With r²SCAN, we obtain for HfCu$_5$Au$_6$ (space group Immm, no. 71) an interband ε2 (3 eV) of 12 and an interband ε2 (5 eV) of 5.4.

With r²SCAN, we obtain for Zr$_5$Zn$_2$ (space group C2/c, no. 15) an interband ε2 (3 eV) of 17 and an interband ε2 (5 eV) of 6.6.

Calculations on HfNiAu (space group Cmcm, no. 63) with r²SCAN yield an interband ε2 (3 eV) of 22 and an interband ε2 (5 eV) of 9.1.

With r2SCAN+rVV10, we obtain for TiNbSe$_4$ (space group P2/m, no. 10) an interband ε2 (3 eV) of 6.7 and an interband ε2 (5 eV) of 11.

With r²SCAN, we obtain for V$_2$MoMn$_3$ (space group P4/mmm, no. 123) an interband ε2 (0.5 eV) of 52, an interband ε2 (0.75 eV) of 38, an interband ε2 (1 eV) of 30, an interband ε2 (1.25 eV) of 28, an interband ε2 (1.5 eV) of 25 and an interband ε2 (2 eV) of 18.

Calculations on Y$_8$CP$_3$S$_4$ (space group R$\bar{3}$m, no. 166) with r²SCAN yield an interband ε2 (0.5 eV) of 12, an interband ε2 (0.75 eV) of 3.9, an interband ε2 (1 eV) of 2.1, an interband ε2 (1.25 eV) of 1.6, an interband ε2 (1.5 eV) of 1.3 and an interband ε2 (2 eV) of 2.0.

Calculations on Rb2PaTe3O12 (space group R-3m) with r²SCAN yield an interband ε2 (3 eV) of 1.4 and an interband ε2 (5 eV) of 2.1.

Calculations on Sc2MgGeC (space group P4/mmm) with r²SCAN yield an interband ε2 (0.5 eV) of 12, an interband ε2 (0.75 eV) of 12, an interband ε2 (1 eV) of 17, an interband ε2 (1.25 eV) of 18, an interband ε2 (1.5 eV) of 18 and an interband ε2 (2 eV) of 18.

Calculations on Sc$_2$Pd$_2$Ga$_3$Al (space group Cm, no. 8) with r²SCAN yield an interband ε2 (3 eV) of 12 and an interband ε2 (5 eV) of 9.0.

Calculations on Sr$_3$Zn$_9$Ga$_2$ (space group Immm, no. 71) with r²SCAN yield an interband ε2 (0.5 eV) of 74, an interband ε2 (0.75 eV) of 78, an interband ε2 (1 eV) of 49, an interband ε2 (1.25 eV) of 34, an interband ε2 (1.5 eV) of 31 and an interband ε2 (2 eV) of 22.

Calculations on Fe$_2$Zn (space group Cmcm, no. 63) with r²SCAN yield an interband ε2 (0.5 eV) of 54, an interband ε2 (0.75 eV) of 25, an interband ε2 (1 eV) of 22, an interband ε2 (1.25 eV) of 22, an interband ε2 (1.5 eV) of 21 and an interband ε2 (2 eV) of 17.

Calculations on Ti$_2$IrPt (space group P4/mmm, no. 123) with r²SCAN yield an interband ε2 (0.5 eV) of 50, an interband ε2 (0.75 eV) of 39, an interband ε2 (1 eV) of 41, an interband ε2 (1.25 eV) of 31, an interband ε2 (1.5 eV) of 30 and an interband ε2 (2 eV) of 24.